Simulation summary

When silicon at the arsenic position (Si(As)) in La₆GaAs (No. 123) (1 in 4) is calculated with GGA-PBE, the substitutional energy is 1.04 eV.

We ran GGA-PBE on Mo substituting for Ti in C54 TiSi2 (Fddd) (1 in 12) (remark: doubtful: it includes the strain energy of another functional's geometry) and found that its substitutional energy is 0.25 eV.

We ran GGA-PBE on carbon at the nitrogen position (C(N)) (next to 1 Ge and 3 Zn) in ZnGeN₂ (No. 156) (1 in 18) and found that its substitutional energy is 2.63 eV.

We ran r²SCAN on C substituting for B in Sc3BIn (R-3m) (1 in 7) and found that its substitutional energy is -1.62 eV.

We ran PET-OMAD-S (machine-learned potential) on zinc at the palladium position (Zn(Pd)) in PtPdSi (No. 12) (1 in 8) (remark: doubtful) and found that its substitutional energy is 1.40 eV.

We ran r2SCAN+D3(BJ) on bismuth at the sulfur position (Bi(S)) (site 1 of 3) in Sn₄S₃Se₅ (No. 6) (1 in 6) (remark: doubtful) and found that its substitutional energy is 1.75 eV.

When substitutional copper (Cu(Ir)) in fcc Ir (No. 225) (1 in 27) is calculated with revPBE (remark: doubtful: it includes the strain energy of another functional's geometry), the substitutional energy is 0.79 eV.

When titanium at the zirconium position (Ti(Zr)) in HfSnZr₂O₆S₂ (No. 42) (1 in 4) is calculated with GGA-PBEsol (remark: doubtful), the substitutional energy is 1.22 eV.

When silicon at the aluminum position (Si(Al)) (4-fold site) in RuCuAl₄ (No. 166) (1 in 16) is calculated with SevenNet-0 (machine-learned potential), the substitutional energy is 0.18 eV.

We ran revPBE+D3(BJ) on Pb substituting for Sb in Sb2Te3 (R-3m) (under -1% of biaxial strain in the (0001) plane, 1 in 14) (remark: doubtful: it includes the strain energy of another functional's geometry) and found that its substitutional energy is -0.35 eV.

When Pb substituting for In (site 2 of 5) in In5AlAs6 (P1) (1 in 20) is calculated with GGA-PBEsol (remark: doubtful), the substitutional energy is 1.05 eV.

When boron at the carbon position (B(C)) (site 1 of 5) in SiC (No. 156) (1 in 20) is calculated with GGA-PBE (remark: doubtful: it includes the strain energy of another functional's geometry), the substitutional energy is 2.02 eV.